HSE06 predicts that PbCuO$_{2}$Cl (Cmcm) has a calculated lowest direct bandgap of 2.03 eV, a bandgap calculated with spin–orbit coupling (SOC) of 1.75 eV and a calculated lowest direct bandgap including spin-orbit interaction of 1.97 eV.

r2SCAN predicts that Ti$_{3}$Fe$_{8}$Pt (P3m1) has an average Bader volume of Ti of 10.5 Å3, an average Bader volume of Fe of 13.2 Å3 and an average Bader volume of Pt of 20.7 Å3.